Computed values

Na–Mg pair (neutral atoms, isolated), lowest electronic state found, spin-unrestricted; scalar-relativistic ωB97M-V (remark: unlike r2SCAN's); net unpaired electron count at an internuclear distance of 0.6 Å 1
a-In-Zn-O (cation ratio In:Zn = 2:1), In atom (bonded to 5 O; 3.12 Å from the defect) at interstitial H (charge -1; as a hydroxyl; nearest metals Zn at 2.6 Å, In at 2.7 Å, In at 2.8 Å, Zn at 2.9 Å and In at 3.1 Å); HSE06 on r2SCAN geometries (remark: such values missed their lab check, which had only other elements; a learned potential made the glass; it may ionize in a larger cell; metals trap two of the electrons, and in HSE06 such forms are almost never as stable as charge +1); ¹¹⁵In nuclear quadrupole coupling constant (C_Q) 216 MHz
amorphous SiO2 with 4.1 OH per nm², Cl atom (in AlCl; bonded to Al) of the adsorbed product of the step O-H* + O-AlMeCl* → (O)2AlCl* + CH4 (earlier: AlMe2Cl monomer binds at O-H and loses Me as CH4), coverage 0.69 per nm²; HSE06 ΔSCF on r2SCAN+rVV10 geometries (remark: its lab check passed, but had no case like this; one small patch, and a learned potential made the glass; the surface is metastable, as it has a lower form; the product may have lower forms); Cl 2p3/2 binding energy (referenced to the vacuum level of the adsorbate-free surface, calibrated to one measured line) 204.93 eV
amorphous Ta$_{2}$O$_{5}$ surface with an OH density of 4.7 nm⁻², reaction O-H* + Ru(tmm)(CO)3 → O-Ru(CO)3(tmm·H)* (Ru(tmm)(CO)3 = tricarbonyl(trimethylenemethane)ruthenium) at a full inhibitor layer of butanethiol (bound by BuSH + OH* → C4H9S* + H2O; 3.1 per nm²), 1.27 nm² cell; r2SCAN+rVV10 (remark: one patch of a glass that a learned potential made; the slab has a lower form); H–C distance of the forming or breaking bond in the activated complex 1.24 Å; Ru–O distance of the forming or breaking bond in the activated complex 3.03 Å; O–H distance of the forming or breaking bond in the activated complex 1.52 Å; Ru–C distance of the forming or breaking bond in the activated complex 2.47 Å
amorphous Al2O3 with 7.2 F per nm², surface Al atom (bonded to F and 4 O, and to F of the adsorbate; 3.4 Å below the adsorbate-free surface's top heavy atom) beside reacted SiF4 (split into F3Si (on Al, F and O) and F (on Al)), coverage 0.90 per nm²; PBEsol ΔSCF on r2SCAN+rVV10 geometries (remark: its lab check passed, but had no case like this; one small patch, and a learned potential made the glass; the surface is metastable, as it has a lower form; its calibration, in a metal, may not carry over; other products may be lower); Al 2p3/2 binding energy (referenced to the vacuum level of the adsorbate-free surface, calibrated to one measured line) 81.32 eV
self-trapped hole center in the peroxide configuration (q = +2) in amorphous In-Ga-Zn oxide (3:2:1 cation ratio), on atoms within a few Å of an O site at the top of the valence band, originally bonded to In at 2.01 Å, In at 2.04 Å, In at 2.11 Å; DD-PBE0 (remark: a learned potential made the glass; not checked against measurements, and a related check on crystals missed; one site in one model); (+2/0) level's depth below the conduction band minimum 1.74 eV; (+2/0) level relative to the valence band maximum 1.50 eV
NH$_{2}$OH-induced Si-O bond rupture in the Si(OSiH$_{3}$)$_{2}$(OH)-OSiH$_{3}$ cluster model of SiO$_{2}$ in aqueous media with the reagent's O as the donor atom, 3 further explicit waters, etchant at 1 mol/L, associative path; r2SCAN-D4/SMD//B3LYP-D4 (remark: this method missed its lab check); Gibbs energy change ΔG for forming the prereaction complex from the separated reactants at 25 °C 14.6 kJ mol⁻¹; Gibbs free energy of the first transition state (Si-O bond formation) relative to the separated reactants at 25 °C 37.5 kJ mol⁻¹; Gibbs free energy of the first intermediate (adduct) relative to the separated reactants at 25 °C 27.3 kJ mol⁻¹; relative free energy at 25 °C of the adduct formed as the second intermediate, with the sum of the isolated reactants set to zero 82.9 kJ mol⁻¹; G(product complex) − G(separated reactants) at 25 °C 38.7 kJ mol⁻¹
clean Cu(100) single-crystal surface, ordered monolayer of the carboxylic acid C12H24O2 (R-COOH → RCOO* + ½ H2, R = undecyl), 3.94 molecules per nm², 1 per cell; r2SCAN+rVV10 on rev-vdW-DF2 geometries (remark: this kind of calculation missed its lab check; such changes were mostly too negative); work function change upon coating -0.89 eV